Computed values

DFT-r2SCAN gives the (211) CoMnGe<sub>4</sub> surface [I4/m] a γ<sub>surf</sub> of 0.88 J m⁻².
DFT-r2SCAN predicts that Sn<sub>8</sub>CoLa<sub>4</sub> [Pmm2] has a mass density of 7.05 g/cm^3, an energy relative to the most stable decomposition products of 17 meV atom⁻¹, a cohesive energy of the solid of 4.23 eV/atom and a total density of states (TDOS) at E<sub>F</sub> of 0.40 per eV per atom.
r2SCAN with the coupling to phonons predicts that TiSc<sub>3</sub>N<sub>4</sub> [R-3m] (spin-orbit: if heavy) has a r2SCAN electronic specific heat coefficient γ, including any spin-orbit correction of 4.47 mJ/(mol K²).
Boltzmann equation in r2SCAN+rVV10, with Be's mass set to 65.4 predicts that Be<sub>2</sub>CdMgSe<sub>4</sub> [I-42m] (temperature: 300, mass of: Be, mass: 65.4) has a relative coherence contribution to the lattice thermal conductivity at 300 K (BTE, r2SCAN, one element's mass changed) of 1.55 %, a four-phonon contribution to the total scattering rate of heat-carrying phonons at 300 K with one element's mass modified (BTE, r2SCAN) of 10.7 %, a phonon mean free path at 50% cumulative lattice thermal conductivity at 300 K (BTE, r2SCAN, one element's mass changed) of 72.3 nm, an a-axis lattice thermal conductivity κ<sub>lat</sub> at 300 K with mass substitution on one element (r2SCAN, phonon BTE) of 8.60 W/m·K, a b-axis lattice thermal conductivity at 300 K (BTE, r2SCAN) with the atomic mass of one element changed of 8.60 W/m·K and a c-axis lattice thermal conductivity at 300 K from the Boltzmann transport equation in r2SCAN with the atomic mass of one element altered of 6.58 W/m·K.